CdSnSe [P3m1] / r2SCAN+SOC / computed band gap 0.00 eV
ZnSbP [I2<sub>1</sub>2<sub>1</sub>2<sub>1</sub>] / PBEsol (remark: without LO-TO splitting) / highest phonon wavenumber at q = 0 (without LO–TO splitting) 345 cm-1
Sn<sub>2</sub>Cu<sub>4</sub>Ti<sub>3</sub> [P-62m] / vdW-DF3-opt1 / DOS near E<sub>F</sub> (about ±0.2 eV) 0.578 states/eV per atom
ZnPdY<sub>2</sub>O<sub>6</sub> [R-3] / HSE06 / computed band gap 3.37 eV